Calculations on MoCl5 adsorbed on a full inhibitor layer of dichlorodimethylsilane (bound by SiMe2Cl2 + H* → SiC2H6Cl* + HCl; 2.8 per nm²) on amorphous SiO2 with 4.1 OH per nm² (1.45 nm² cell) with transition-state theory on optB88-vdW//r2SCAN+rVV10 (remark: not checked against measurements; one patch of a glass that a learned potential made; the slab has a lower form; with estimated vibrations) yield a log10 of the rate constant of molecular desorption in s⁻¹ (250 °C) of 11.3, a log10 of the rate constant of molecular desorption in s⁻¹ (400 °C) of 12.5 and a log10 of the rate constant of molecular desorption in s⁻¹ (550 °C) of 13.2. With r2SCAN + Boltzmann transport with a constant mean free path, we obtain for D022 HfGa<sub>3</sub> [I4/mmm] (r2SCAN structure) (remark: not checked against measurements) a transverse orbital magnetoresistance Δρ/ρ (averaged over three axes, with field times mean free path at 100 T nm) of 0.62 %, a transverse orbital magnetoresistance Δρ/ρ (averaged over three axes, with field times mean free path at 1000 T nm) of 25 %, a longitudinal orbital magnetoresistance Δρ/ρ (averaged over three axes, with field times mean free path at 100 T nm) of 0.29 % and a longitudinal orbital magnetoresistance Δρ/ρ (averaged over three axes, with field times mean free path at 1000 T nm) of 9.9 %. With rev-vdW-DF2, we obtain for the reaction Cu(hfac)* → Cu(CF3C(O)CC(CF3)O)* + H* on Cu(111) (hfac: hexafluoroacetylacetonate) (remark: this method missed its lab check) an activation barrier from the adsorbed reactant of 2.49 eV. Calculations on the isolated neutral Al–Xe diatomic system (lowest electronic state found, head-on collision, by centre-of-mass energy) with scalar-relativistic Hartree-Fock (remark: not checked against measurements) yield a distance of closest approach (at 1000 eV) of 0.555 Å and a distance of closest approach (at 3000 eV) of 0.3704 Å.